When Heusler LuPd$_2$Pb is calculated with LDA, the V/N is 18 A^3/atom.